1. CoSb<sub>2</sub>Te<sub>5</sub> (#143): r²SCAN+rVV10 (remark: the magnetic order is undecided) largest atomic moment 1.77 μB, magnetisation 0.02 T, size of the spin polarisation at Fermi level 8 %, lead of parallel spins over the best other order 0.0 meV per magnetic atom
2. ScBN2 (I-42d): HSE06 calculated band gap 2.3 eV
3. Mo<sub>3</sub>VNa<sub>2</sub>K<sub>2</sub>O<sub>12</sub> (#9), (20-1) face: r2SCAN surface energy 0.5 J/m2
4. In<sub>2</sub>SiF<sub>6</sub> (#225): HSE06 calculated least direct gap 4.58 eV
5. Co2Sb2O5 (C2/m): r²SCAN+U+rVV10 calculated band gap 2.5 eV
6. TiNd<sub>3</sub>Sb<sub>5</sub> (#193): r²SCAN+rVV10 formation energy -1.1 eV/atom
7. LiInI<sub>4</sub> (lithium tetraiodoindate) (#14), (11-1) face: r²SCAN+rVV10 surface energy 0.1 J/m2
8. Ti<sub>2</sub>ScSe<sub>6</sub> (#162): r²SCAN+rVV10 density 5.00 g/cm³, energy above competing phases 59 meV/atom, cohesive energy 4.72 eV/atom, states at Fermi level 0.26 per eV per atom